ordered In₀.₅Al₀.₅N in R3m, under 6 GPa pressure by revPBE → atomic volume 13 Å³ per atom
Zr3HfSe8 in P-4m2 by SevenNet-l3i5 (machine-learned potential) → formation energy -1.1 eV/atom